Simulation summary

Q: What does ωB97M-V/SMD//B3LYP-D4 give for aqueous acid attack by H3O⁺ on cluster-modeled SiO2 (Si(OSiH3)(OH)2-OSiH3) with hydrolytic Si-O bond rupture (6 further explicit waters, etchant at 1 mol/L, associative path) (remark: this method missed its lab check; probably too high, as the hydronium must stay beside the bond)?
A: The Gibbs energy of the reactant complex relative to the separated reactants (25 °C) is 19.6 kJ/mol, the Gibbs energy of the first intermediate relative to the separated reactants (adduct, 25 °C) is 70.3 kJ/mol, the Gibbs energy of the second transition state relative to the separated reactants (H transfer, 25 °C) is 78.6 kJ/mol, the Gibbs energy of the second intermediate relative to the separated reactants (adduct, 25 °C) is 77.2 kJ/mol and the Gibbs energy of the product complex relative to the separated reactants (25 °C) is 37.2 kJ/mol.

Q: What does ωB97M-V/C-PCM//B3LYP-D4 give for OH⁻ attack on the Ge-Ge bond of Ge(OGeH3)(GeH3)2-GeH3 in aqueous solution (cluster model of native-oxide-covered germanium) (3 further explicit waters, etchant at 1 mol/L, direct path with no adduct) (remark: this method missed its lab check)?
A: The Gibbs energy of the reactant complex relative to the separated reactants (25 °C) is 40.1 kJ/mol, the Gibbs energy of the second transition state relative to the separated reactants (H transfer, 25 °C) is 76.1 kJ/mol and the Gibbs energy of the product complex relative to the separated reactants (25 °C) is 17.2 kJ/mol.

Q: What does ωB97M-V/SMD//B3LYP-D4 give for aqueous acid attack by H3O⁺ on cluster-modeled SiCN (SiF3-N(CH3)SiH3) with hydrolytic Si-N bond rupture (3 further explicit waters, etchant at 1 mol/L, associative path) (remark: this method missed its lab check)?
A: The Gibbs energy of the reactant complex relative to the separated reactants (25 °C) is 33.9 kJ/mol, the Gibbs energy of the first intermediate relative to the separated reactants (adduct, 25 °C) is 56.8 kJ/mol, the Gibbs energy of the second transition state relative to the separated reactants (H transfer, 25 °C) is 62.1 kJ/mol, the Gibbs energy of the second intermediate relative to the separated reactants (adduct, 25 °C) is 20.8 kJ/mol, the Gibbs energy of the third intermediate relative to the separated reactants (adduct, 25 °C) is -2.2 kJ/mol and the Gibbs energy of the product complex relative to the separated reactants (25 °C) is -40.5 kJ/mol.

Q: What does PBE0-D3(BJ)/SMD//B3LYP-D4 give for the aqueous cleavage of the Si-N bond of Si(NHSiH3)2(NH2)-NHSiH3 (a cluster model of silicon nitride) by H2PO4⁻ (3 further explicit waters, etchant at 1 mol/L, associative path) (remark: this method missed its lab check)?
A: The Gibbs energy of the reactant complex relative to the separated reactants (25 °C) is 8.4 kJ/mol, the Gibbs energy of the first transition state relative to the separated reactants (Si-O forms, 25 °C) is 36.0 kJ/mol, the Gibbs energy of the first intermediate relative to the separated reactants (adduct, 25 °C) is -3.6 kJ/mol, the Gibbs energy of the second transition state relative to the separated reactants (H transfer, 25 °C) is 2.5 kJ/mol, the Gibbs energy of the second intermediate relative to the separated reactants (adduct, 25 °C) is 7.2 kJ/mol and the Gibbs energy of the third transition state relative to the separated reactants (Si-N breaks, 25 °C) is 16.8 kJ/mol.